Calculated properties

With PBEsol ΔSCF on r²SCAN+rVV10 geometries, we obtain for a surface Ni atom (bonded to 4 Si, and to Cl of the adsorbate; 0.3 Å above the adsorbate-free surface's top heavy atom; one of 2 alike) beside reacted SnCl4 (split into Cl2Sn (on Ni and Si) and 2 × Cl (on Si)) on clean NiSi(010) surface (indexed in Pnma with b as the shortest axis) (areal coverage of 0.89 per square nanometer) (remark: its lab check passed, but had no case like this; the thin slab distorts; the surface is metastable, as it has a lower form; other products may be lower) a nickel 2p3/2 core-electron binding energy shift (ΔCEBE) from the same level in the substrate of -0.88 eV.